Crystal  Method  Remark  Energy per atom referenced to the C2221 structure [meV atom⁻¹]
stishovite (silica)  PBE+D3(BJ)  doubtful: it includes the strain energy of another functional's geometry  58.64